{"compound": "Ge6S5Se", "space_group": "No. 164", "method": "PBEsol", "bulk modulus [GPa]": 71}